Calculated properties

MgO2 (magnesium dioxide) (Pa-3), (001)-plane biaxial strain: -1.5%, cell clamped out of plane
functional: DFT-PBEsol
strain energy: 5.218 meV/atom
⟨σ∥⟩ (tension positive): -5.482 GPa